{"compound": "NiSi2", "space_group": "Fm-3m", "system": "interstitial O, under 1 bar each of H2O and H2, if no compound forms", "method": "DFT (r2SCAN)", "remark": "not checked against measurements", "common logarithm of the equilibrium O-to-host atom ratio in solid solution at 100 °C": -19.1, "common logarithm of the equilibrium O-to-host atom ratio in solid solution at 400 °C": -11.3, "common logarithm of the equilibrium O-to-host atom ratio in solid solution at 800 °C": -7.5}
{"compound": "MoP", "space_group": "#187", "system": "O interstitial defect (O_i), p(O2) = 1 bar, compound formation neglected", "method": "DFT (r2SCAN)", "remark": "not checked against measurements", "common logarithm of the equilibrium O-to-host atom ratio in solid solution at 100 °C": -8.6, "common logarithm of the equilibrium O-to-host atom ratio in solid solution at 400 °C": -7.0, "common logarithm of the equilibrium O-to-host atom ratio in solid solution at 800 °C": -6.2}